Compound	Space group	Case	Method	Remark	Result
YCuGeS3	P21/m	same cell size and shape as YCuSnS3	DD-PBE0+SOC	-	calculated lowest direct bandgap 2.040 eV
ZrNb3Se8	R-3m	+1.2% biaxial strain in the (0001) plane	r2SCAN+rVV10	-	a-axis length 7.205 angstrom; lattice parameter c 19.17 angstrom; density ρ 5.792 g/cm³; mean nearest-neighbour distance 2.624 angstrom; minimum first-shell distance around Se 2.619 angstrom; longest Se–neighbour distance in the first coordination sphere 2.673 angstrom
Ga6AlN2Sb5	Cm	-	r2SCAN	-	density of states within about 0.4 eV of the Fermi energy 0.093 states/eV per atom
V3Se2Te4	P3m1	-	LDA	doubtful: the smearing may have much effect on the result	density of states within about 0.2 eV of the Fermi energy 0.923 states/eV per atom; spin polarization around the Fermi energy -14.55 %; maximum site-projected spin moment 0.586 μB
ZnCoS2	P-4m2	on the lattice of ZnCoSe2	HSE06	-	net spin moment 0.00 μB per atom
ordered Mg2Sn0.5Si0.5O4	P3m1	-	HSE06+BSE	-	binding energy of the first direct exciton 0.769 eV; index of refraction at 589 nm (excitons included) 1.855
Ni4CuAgIn6	P2/m	-	BEEF-vdW	-	volume 19.3 Å3/atom
Cu3AsS4	Pc	-	rMS-RPBEl	-	density of states within about 0.4 eV of the Fermi energy 0.614 states/eV per atom
ordered Hg0.5Zn0.5Se0.75Te0.25	C2	-	PET-OMAD-S (machine-learned potential)	without LO-TO splitting	ω_max(Γ) 213 cm-1
YRu2GaC	Cmcm	-	rVV10	doubtful: it includes the strain energy of another functional's geometry	ΔHf -0.36 eV atom⁻¹
Hg2Tl4SeO	P2/m	-	SG4	-	volume 27.2 Å3/atom
V2Hf2O7	C2/m	-	PBEsol	-	maximum site-projected spin moment 1.844 μB
C10H10Cl2HgN6O2	P-1	at 3 GPa	r2SCAN+D3(BJ)	-	hole effective mass (harmonic mean over directions) 1.439 m_e
C4H24Cl2N8NiO8Se4	P-1	same cell size and shape as C4H24Cl2N8NiO8S4	rVV10	-	maximum site-projected spin moment 1.479 μB
YAu2Al	Fm-3m	-	PBEsol	-	volume 19.1 Å3/atom
Sr2LuO3F	P4/nmm	-	PBEsol	-	volume 16.2 Å3/atom
Al	Ia-3	-	PET-MAD-S 1.6 (machine-learned potential)	-	lowest zone-center optical phonon frequency (negative if imaginary) -119.6 cm-1
V2SnO6	P-31m	ferromagnetic	TM	-	net spin moment 0.22 μB per atom
TiAl8	I4/mmm	-	optB86b-vdW	-	volume 16.3 Å3/atom
chalcopyrite AgTlTe2	-	-	r2SCAN	-	density ρ 6.683 g/cm³; mean nearest-neighbour distance 2.812 angstrom; a-axis length 6.549 angstrom; lattice parameter c 13.15 angstrom; mean Tl-site bond distance (CN = 4) 2.899 angstrom
ordered GeS0.2Se0.4Te0.4	R-3m	at 2 GPa	r2SCAN	-	volume 22.6 Å3/atom
ordered Cs0.5Na0.5BiTi2O6	Amm2	-1.5% equibiaxial strain in (001), other strain components zero	PBEsol	-	calculated E_gap 2.30 eV
Ga7P2Bi2Sb3	R3m	-	PET-OMat-S (machine-learned potential)	-	bulk elastic modulus 45 GPa
ordered Mg0.4Cd0.4Zn0.2S	P1	ordering with P1 symmetry, 60% of pairs unlike	PET-OMAD-S+D3(BJ) (machine-learned potential)	-	ΔHf -1.03 eV atom⁻¹
Eu2CdAsSb	Cmc21	-	PET-OMat-S (machine-learned potential)	-	lowest zone-center optical phonon frequency (negative if imaginary) 39.71 cm-1
ZnSnBi2	P4/mmm	-	PET-OMat-S (machine-learned potential)	-	elastic stiffness coefficient c44 1.96 GPa; VRH Poisson's ratio 0.442
MnCu2Ga	F-43m	-	r2SCAN-L	-	volume 13.0 Å3/atom
Ti3NbCN2	Imm2	-	PET-OMat-S (machine-learned potential)	-	volume 11.5 Å3/atom
Ca2AuP	R3m	-	r2SCAN	-	elastic stiffness coefficient c33 61.39 GPa; elastic stiffness coefficient c44 16.88 GPa; VRH Poisson's ratio 0.294; polycrystalline longitudinal sound velocity 3.733 km s⁻¹; speed of sound (shear waves, polycrystal) 2.016 km s⁻¹; Debye temperature from elastic wave velocities 223.4 K
AgTeS2	Pmn21	+2% biaxial strain in the (010) plane	PBEsol	-	volume 23.8 Å3/atom
C4H20B4Cl2N2O6	P-1	at 0.5 GPa	MACE-MPA-0+D3(BJ) (machine-learned potential)	-	volume 9.7 Å3/atom
Ag3AsO3	R3c	-0.75% isotropic strain within the (0001) plane	MACE-MPA-0+D3(BJ) (machine-learned potential)	-	E_strain 0.458 meV atom⁻¹; average in-plane stress (tensile positive) -0.727 GPa